compound  symmetry  system  theory  remark  result
Y8Te3  C2/m, No. 12  (100)-plane biaxial strain: +2%  GGA-PBEsol  -  density of electronic states g(E) within roughly 0.4 eV on either side of the Fermi level 1.103 states/eV per atom; E_strained − E_unstrained 6.976 meV atom⁻¹; half-trace of the in-plane stress tensor (compression negative) 1.900 GPa
K2SnHfSe4  P-1  -  BEEF-vdW  doubtful: it includes the strain energy of another functional's geometry  relative energy vs. the P2/m ordering with 46% heteroatomic pairs 132.1 meV atom⁻¹
NaBiZr2O6  C2/m, No. 12  -  ωB97X  -  calculated E_gap 8.75 eV
C14H18Br2At2N2  P-1, No. 2  +0.75% [100] uniaxial strain  r²SCAN  -  longest center-to-vertex distance in the N coordination polyhedron 1.353 Å
Fr2NaLiS2  P-4m2, No. 115  -  PET-MAD-S 1.6 (machine-learned potential)  -  Hill-averaged shear modulus G_H 6.55 GPa; polycrystalline Young's modulus (Hill) 16.39 GPa; elastic constant C11 35.55 GPa; elastic constant C12 9.48 GPa; elastic constant C13 12.10 GPa; elastic constant C33 8.12 GPa
cubic perovskite KYbF3  -  -  GGA-PBEsol  without LO-TO splitting  highest phonon wavenumber at q = 0 (without LO–TO splitting) 413 cm^-1
Cs2InBiI6  Fm-3m  -  HSE  -  calculated E_gap 0.93 eV
MgZn6S6Se  R3m, No. 160  -  PBEsol+D3  -  reciprocal of the direction-averaged inverse hole effective mass 0.439 m_e
MnCo7  Fm-3m  -  LDA+SOC  -  density of electronic states g(E) within roughly 0.2 eV on either side of the Fermi level 1.716 states/eV per atom; largest local spin magnetic moment μ_spin 1.515 μ_B; largest absolute orbital contribution to an atom's magnetic moment 0.066 μ_B
Hg3CdS2Se2  Cmm2  -  Stillinger-Weber (force field)  -  bulk modulus 59 GPa
Pb3SeTe2  I4/mmm  -  HSE  -  calculated smallest valence-to-conduction band gap at the same k-point 0.870 eV; median energy of optical transitions 2.571 eV
Mg2Zn3S4Se  Imm2, No. 44  -  r²SCAN  -  mean atomic volume 21.4 A^3/atom